First-principles data

Within MS-B86bl, a Se atom occupying a N lattice site in Ag1 C1 N1 S1 in Pnnm (Se doping level: 12.5%) is found to have a net spin moment of the cell of 1 μB and a largest spin moment on one atom of 0.344 μB.

the Al6 Ni5 Ru1 (010) surface in Cmmm (thickness t = 6.1 Å) was studied in DFT (PBEsol), where its work function equals 4.9 eV.

Fr2AgAuCl6 in I4/mmm was studied in PET-MAD-S 1.6 (machine-learned potential), where its volume equals 29 Å³/atom.

A sheet of FeCoPI in Pmm2 (1 layer) was studied in r2SCAN+rVV10, where its density of states within about 0.2 eV of the Fermi level equals 0.551 states/eV per atom.